At the B2GP-PLYP-D3(BJ)//ωB97X-D3(BJ) level, the gas-phase dissociative ionization e⁻ + TiCl4(py) → TiCl3(py) + Cl⁺ + 2 e⁻ (py: pyridine) (remark: not checked against measurements) shows a thermochemical threshold at 0 K of 16.11 eV.
At the PBE0-D3(BJ)//ωB97X-D3(BJ) level, gas-phase dissociative electron ionization of the WOCl4–tetrahydrofuran adduct, e⁻ + WOCl4(thf) → WCl4(thf)⁺ + O + 2 e⁻ (thf: tetrahydrofuran) (remark: not checked against measurements) shows a thermochemical threshold at 0 K of 12.97 eV.
According to r2SCAN-D4//ωB97X-D3(BJ), the gas-phase ion-pair formation e⁻ + Pd(OH)(hfac) → Pd(hfac)⁺ + OH⁻ + e⁻ (hfac: hexafluoroacetylacetonato) (remark: not checked against measurements) has a thermochemical threshold at 0 K of 9.38 eV.
According to r2SCAN-D4//ωB97X-D3(BJ), the gas-phase ion-pair formation e⁻ + Ge(NMe2)3 → Ge(NMe2)2⁻ + NMe2⁺ (rearranged) + e⁻ (remark: not checked against measurements) has a thermochemical threshold at 0 K of 6.85 eV.
At the CCSD(T)//ωB97X-D3(BJ) level, the gas-phase ion-pair formation e⁻ + Hdmamp → CH2NMe2⁺ + (CH3)2COH⁻ + e⁻ (parent molecule: 1-dimethylamino-2-methyl-2-propanol) (remark: not checked against measurements) shows a thermochemical threshold at 0 K of 8.78 eV.
According to B2GP-PLYP-D3(BJ)//ωB97X-D3(BJ), the gas-phase dissociative electron attachment e⁻ + SbMe2(NiPr2) → SbMe2⁻ + NiPr2 (remark: not checked against measurements) has a thermochemical threshold at 0 K of 1.42 eV.
At the B2GP-PLYP-D3(BJ)//ωB97X-D3(BJ) level, the gas-phase dissociative electron attachment e⁻ + Cr(CO)5(NCMe) → Cr(CO)4(NCMe)⁻ (rearranged) + CO (NCMe: acetonitrile) (remark: not checked against measurements; the double hybrid and the other functionals disagree; spin-contaminated) shows a thermochemical threshold at 0 K of 0.97 eV.
According to CCSD(T)//ωB97X-D3(BJ), the gas-phase dissociative electron attachment e⁻ + BMe2(dmp) → BMe2 + dmp⁻ (dmp: 3-dimethylaminopropyl) (remark: not checked against measurements) has a thermochemical threshold at 0 K of 4.95 eV.
At the PBE0-D3(BJ)//ωB97X-D3(BJ) level, electron-impact cracking of TeCl(NiPr2) gas to Te(NiPr2)⁺ + Cl + 2e⁻ (remark: not checked against measurements; a ground state's spin is unsure) shows a thermochemical threshold at 0 K of 9.85 eV.
According to CCSD(T)//ωB97X-D3(BJ), the gas-phase ion-pair formation e⁻ + Nb(O)HEt2 → Nb(O)Et2⁺ + H⁻ + e⁻ (remark: not checked against measurements; some of this molecule's thresholds have a large triples correction) has a thermochemical threshold at 0 K of 8.78 eV.
According to PBE0-D3(BJ)//ωB97X-D3(BJ), the gas-phase dissociative electron attachment e⁻ + Ti(CH2Ph)Cl3 → Ti(CH2Ph)Cl2⁻ + Cl (remark: not checked against measurements) has a thermochemical threshold at 0 K of 2.40 eV.
According to B2GP-PLYP-D3(BJ)//ωB97X-D3(BJ), the gas-phase dissociative electron attachment e⁻ + InCl2(iPr-amd) → InCl(iPr-amd) + Cl⁻ (iPr-amd: N,N'-diisopropylacetamidinato) (remark: not checked against measurements) has a thermochemical threshold at 0 K of 0.55 eV.
According to CCSD(T)//ωB97X-D3(BJ), the gas-phase dissociative ionization e⁻ + V(iPr)Cl3 → V(iPr)Cl2 + Cl⁺ + 2 e⁻ (remark: not checked against measurements; some of this molecule's thresholds have a large triples correction) has a thermochemical threshold at 0 K of 16.46 eV.
At the CCSD(T)//ωB97X-D3(BJ) level, the gas-phase dissociative ionization e⁻ + SnEtCl3 → SnEtCl2⁺ + Cl + 2 e⁻ (remark: not checked against measurements) shows a thermochemical threshold at 0 K of 11.43 eV.